Task: estimate the r²SCAN and HSE06 result for MnSiN$_{2}$ (space group Pna2$_{1}$).
Answer: static dielectric constant 10

Task: estimate the r2SCAN meta-GGA result for CaBe$_{2}$As$_{2}$ (space group P$\bar{3}$m1).
Answer: static dielectric constant 15

Task: estimate the r2SCAN meta-GGA result for K2NiP2 (space group Cmcm).
Answer: static dielectric constant 11

Task: estimate the r2SCAN meta-GGA result for Sr2Bi2O5 (space group Pnma).
Answer: static dielectric constant 9

Task: estimate the r²SCAN+U and HSE06 result for double perovskite Y$_{2}$NiMnO$_{6}$.
Answer: static dielectric constant 17

Task: estimate the r²SCAN+U result for AlWO$_{4}$ (space group C2/m).
Answer: static dielectric constant 20

Q: What does r²SCAN+U and HSE06 give for BaCaCrF$_{7}$ (space group P2/c)?
A: The static dielectric constant is 8.

Task: estimate the r2SCAN meta-GGA result for Ca$_{8}$N$_{4}$Se (space group F$\bar{4}$3m).
Answer: static dielectric constant 16

Task: estimate the r2SCAN meta-GGA result for pyrite-type SnO$_{2}$.
Answer: static dielectric constant 21
Experiment gives SnO2 (P42/mnm) a static permittivity of 9 (ceramic).

Q: What does r²SCAN+U and PBEsol+U give for SrMn3(PO4)3 (space group Imma)?
A: The static dielectric constant is 10.

Task: estimate the r²SCAN and HSE06 result for Eu2(C2O4)(HPO3)2·4H2O (space group P-1).
Answer: static dielectric constant 7

Task: estimate the r²SCAN and r²SCAN+rVV10 result for TlTbS$_{2}$ (space group R$\bar{3}$m).
Answer: static dielectric constant 22